Computed values

r2SCAN with HSE06 band edges + a polaron self-interaction correction predicts that K on In's site in ZnInGaO4 (R3m) (remark: such peaks were too low in GaN) has an emission maximum assuming radiative electron capture by a center of charge -1 of 0.94 eV. harmonic transition-state theory on optB88-vdW//rev-vdW-DF2 predicts that the cleavage of adsorbed SiHCl3 into adsorbed SiHCl2 and one Cl adatom on the Si-terminated (021) face of TiSi2 in the C49 structure (lattice constants ordered a < c < b) (remark: the same calculation in rev-vdW-DF2 missed its lab check on barriers; a lower path, on which other bonds change too, may exist; the saddle is mainly another motion than the bond's breaking; further bonds break past the saddle) has a decadic logarithm of the forward rate coefficient in s⁻¹ at 200 °C of 6.8, a decadic logarithm of the forward rate coefficient in s⁻¹ at 300 °C of 7.7, a decadic logarithm of the forward rate coefficient in s⁻¹ at 400 °C of 8.4, a log10 of the site-normalized backward rate constant in s⁻¹ at unit coverages, 300 °C of -1.4 and a log10 of the reactive sticking coefficient at 300 °C of -4.7. rev-vdW-DF2//r2SCAN+rVV10 gives the reaction Hf(MeCp)2Me(OMe) → Hf(MeCp)2(OMe)* + Me* (Hf(MeCp)2Me(OMe) = methoxo(methyl)bis(methylcyclopentadienyl)hafnium) on clean a-Al2O3 surface (1.11 nm² surface unit cell) (remark: not checked against measurements; one patch of a glass that a learned potential made) a reaction energy from the separated reactants to the adsorbed products of -2.57 eV. detailed balance with unit sticking on optB88-vdW//rev-vdW-DF2 gives SiF2 adsorbed on Ru(0001) (remark: the same calculation in rev-vdW-DF2 missed its lab check on binding energies) a log10 k_des (s⁻¹) at 200 °C of -11.3, a log10 k_des (s⁻¹) at 300 °C of -6.5 and a log10 k_des (s⁻¹) at 400 °C of -3.1. rev-vdW-DF2 predicts that gaseous Ta(tBu-amd)2(NtBu)Br (from the crystal with space group P21/c, 4 formula units per primitive cell, an ordered model of a disordered crystal) has a dipole moment of 4.80 D, an average tantalum–bromine bond length of 2.558 angstrom and an average tantalum–nitrogen bond length of 2.146 angstrom. DD-r2SCAN gives a phosphorus atom occupying a silicon lattice site complexed with oxygen in an interstitial position in beta-Si3N4 (P63/m) (ground-state configuration in each charge state) (remark: not checked against measurements) a transition level ε(0/-1) measured from the VBM of 2.25 eV, a pressure coefficient of ε(0/-1) − EV of 0 meV/GPa and a d(EC − ET)/dp, 0/-1 level of 15 meV/GPa. DD-RSH-CAM predicts that B on Dy's site in Dy2O3 (Ia-3) (on the 8a site with 6 O neighbours at a mean 2.28 Å) has a ZPL energy for electron capture by the +1 charge state of 4.52 eV, a reorganisation energy λ for electron capture by a centre of charge +1 of 1.33 eV, an average phonon energy for electron capture in charge state +1 of 45 meV, a Huang–Rhys factor (lower bound) for electron capture in the +1 charge state of 29.6, a classical barrier for electron capture by multiphonon emission at a center of charge +1 of 1.91 eV and an emission maximum assuming radiative electron capture by a center of charge +1 of 3.19 eV. rev-vdW-DF2 gives the Langmuir–Hinshelwood step TaBr* + H* → Ta* + HBr* on Al-terminated Al3Ta(110) a breaking Ta-Br bond distance at the TS of 4.38 angstrom, a length of the forming Br-H bond in the transition state of 1.51 angstrom, an imaginary frequency of the transition state (magnitude, rigid slab) of 12 cm-1, a net QTAIM charge on the adsorbate in the transition state of -0.62 e and a zero-point vibrational energy correction to the forward reaction barrier of -0.02 eV.